deposition of Mo(s) from MoCl5(g) and 5/2 CH3OH(g), releasing 5/2 HCHO(g) and 5 HCl(g) by rev-vdW-DF2 (remark: this method missed its lab check, putting depositions too far uphill) → ΔE_elec of reaction 3.58 eV, Gibbs reaction energy at 200 °C, all gases at 1 bar each 0.43 eV, Gibbs reaction energy at 300 °C, all gases at 1 bar each -0.09 eV, Gibbs reaction energy at 400 °C, all gases at 1 bar each -0.61 eV
reaction Cu(hfac)(vtms)(g) + 4 O2(g) + 5/3 NH3(g) → Cu(s) + vtms(g) + 5 CO2(g) + 5/6 N2(g) + 6 HF(g), hfac: hexafluoroacetylacetonate, vtms: vinyltrimethylsilane, SiC5H12 by r²SCAN+rVV10//rev-vdW-DF2 (remark: this method missed its lab check, putting depositions too far uphill) → ΔE_elec of reaction -17.15 eV, Gibbs reaction energy at 200 °C, all gases at 1 bar each -21.67 eV, Gibbs reaction energy at 300 °C, all gases at 1 bar each -22.56 eV, Gibbs reaction energy at 400 °C, all gases at 1 bar each -23.45 eV